Computed values

Calculations on cubic LiYMg₂ [Fm-3m, cubic] with r2SCAN meta-GGA yield a shear modulus of 12 GPa and a Young's modulus of 31 GPa. Calculations on rhombohedral indium triphosphide [R-3m, rhombohedral] with r2SCAN+rVV10 yield a shear modulus of 28 GPa and a Young's modulus of 74 GPa. With r2SCAN meta-GGA, we obtain for KLuF4 [Cmcm] a shear modulus of 19 GPa and a Young's modulus of 48 GPa. Calculations on cubic CoPtBe₂ [Fm-3m, cubic] with r2SCAN meta-GGA yield a shear modulus of 125 GPa and a Young's modulus of 317 GPa. With r2SCAN meta-GGA, we obtain for hexagonal ScThTe₂ [P6₃/mmc, hexagonal] a shear modulus of 35.9 GPa and a Young's modulus of 93 GPa. Calculations on hexagonal LuScCd [P6₃/mmc, hexagonal] with r2SCAN meta-GGA yield a shear modulus of 39.6 GPa and a Young's modulus of 98 GPa. With r2SCAN meta-GGA, we obtain for monoclinic Lu₂OsO₅ [C2/m, monoclinic] a shear modulus of 71 GPa and a Young's modulus of 188 GPa. Calculations on hexagonal LaRh₂Ga [P6₃/mmc, hexagonal] with r2SCAN meta-GGA yield a shear modulus of 26 GPa and a Young's modulus of 71 GPa.